DFT results

intermetallic MgCu2Ga in P4/mmm, sheared by +2.4% between the [100] and [001] axes by r2SCAN-L -> average DOS within approximately ±0.2 eV of the Fermi level 0.276 states/eV per atom, mean Fermi speed 10.63 10⁵ m/s, strain energy 1.709 meV atom⁻¹, shear stress σ_s 1.422 GPa
ZrTi3Cu4 in P4mm by r2SCAN+rVV10 -> average DOS within approximately ±0.2 eV of the Fermi level 0.592 states/eV per atom
intermetallic WCo2 in Fd-3m by MS0 -> average DOS within approximately ±0.2 eV of the Fermi level 0.997 states/eV per atom, spin polarisation near the Fermi level 13.05 %, max. atomic spin moment m_s 1.495 Bohr magnetons
Sn3SSe3Te2 in P3m1, at the lattice parameters of Zr3SSe3Te2 by LDA -> average DOS within approximately ±0.2 eV of the Fermi level 0.286 states/eV per atom
intermetallic Ca2AuCu3 in Cm, at the lattice parameters of Ca2AuZn3 by HSEsol+SOC -> average DOS within approximately ±0.2 eV of the Fermi level 0.339 states/eV per atom
antiperovskite Sc3InN in Pm-3m, under uniaxial strain of -1% in the [111] direction by LDA -> average DOS within approximately ±0.2 eV of the Fermi level 0.438 states/eV per atom, strain energy 1.199 meV atom⁻¹, σ (uniaxial, tension positive) -2.215 GPa
palladium aluminum telluride PdAlTe4 in C2/m, -2.4% equibiaxial strain in (001), other strain components zero by r2SCAN+SOC -> average DOS within approximately ±0.2 eV of the Fermi level 0.392 states/eV per atom
Ag2Cu in P4/nmm by OFR2 -> average DOS within approximately ±0.2 eV of the Fermi level 0.278 states/eV per atom
zirconium niobium carbide ZrNb2C2 in R-3m by HSE03 -> average DOS within approximately ±0.2 eV of the Fermi level 0.217 states/eV per atom
intermetallic Mg2LaZn4 in I4/mmm by HSE06 -> average DOS within approximately ±0.2 eV of the Fermi level 0.335 states/eV per atom
intermetallic Zr3W in Pm-3n by HSE06 -> average DOS within approximately ±0.2 eV of the Fermi level 1.305 states/eV per atom
intermetallic YAg2In4 in P4/mmm, at the lattice parameters of ScAg2In4 by r²SCAN -> average DOS within approximately ±0.2 eV of the Fermi level 0.365 states/eV per atom
AlB3P2Sb2 in Cmm2 by GGA-PBEsol -> average DOS within approximately ±0.2 eV of the Fermi level 0.051 states/eV per atom, G_H 67.76 GPa, VRH Young's modulus 167.0 GPa, Poisson's ratio ν_H in the Hill approximation 0.233, H_V (empirical estimate) 10.23 GPa, longitudinal sound velocity v_l (polycrystalline) 6.556 km s⁻¹
calcium indium germanide CaInGe in P3m1, at the lattice parameters of BaInGe by revTPSS -> average DOS within approximately ±0.2 eV of the Fermi level 0.515 states/eV per atom, mean Fermi speed 5.174 10⁵ m/s
cubic titanium trialuminide, under uniaxial strain of +1% in the [110] direction by LDA -> average DOS within approximately ±0.2 eV of the Fermi level 0.582 states/eV per atom, mean Fermi speed 5.214 10⁵ m/s, strain energy 0.938 meV atom⁻¹, σ (uniaxial, tension positive) 1.964 GPa
Pt5GaP in P4/mmm by r2SCAN+SOC -> average DOS within approximately ±0.2 eV of the Fermi level 0.155 states/eV per atom